Calculated properties

DFT (PBEsol) gives CuNi2Ru3 (space group C2, #5) a ΔEf of 0.2 eV per atom.

r2SCAN+SOC gives Ga4ZnMg3 (space group Immm, #71) (remark: doubtful: it includes the strain energy of another functional's geometry) a ΔEf of -0.1 eV per atom.

HSE06 hybrid DFT gives Zn3AlMn4 (space group I4/mmm, #139) a ΔEf of -0.1 eV per atom.

DFT (PBEsol) predicts that Ti6C3O2 (space group C2/m) has a ΔEf of -1.6 eV per atom.

MACE-MPA-0 (machine-learned potential) gives DyBa2SbS6 (space group Fm-3m, #225) a ΔEf of -1.3 eV per atom.

DFT-LDA gives TaHf2S3Se3 (space group R3, #146) (remark: doubtful: it includes the strain energy of another functional's geometry) a ΔEf of -1.3 eV per atom.

SOGGA gives Fe2PtAl3 (space group P4/mmm) (remark: doubtful: it includes the strain energy of another functional's geometry) a ΔEf of -0.6 eV per atom.

DFT (PBEsol) gives Ca2PdRh3Ge2P2 (space group C2) a ΔEf of -0.9 eV per atom.